1. diamond-cubic Ge (Fd-3m), interstitial H, charge -1: DFT-r2SCAN distance between H and its nearest Ge neighbour 1.67 Å, H–Ge stretching force constant for the nearest Ge atom 5.4 eV/Å², d(H–Ge) for the 2nd–4th nearest Ge atoms 2.57 Å, radial force constant k_r between H and each of the 2nd to 4th closest neighbouring Ge atoms -0.3 eV/Å², d(H–Ge) for the 5th–7th nearest Ge atoms 2.80 Å, H–Ge stretching force constant for the 5th to 7th nearest Ge atoms 0.9 eV/Å²
2. zinc-blende Ge0.5Si0.5, H_i, ordered structure, -1 charge state: DFT-r2SCAN d(H–Ge) for the 4th–6th nearest Ge atoms 2.97 Å, H–Ge stretching force constant for the 4th to 6th nearest Ge atoms 0.2 eV/Å²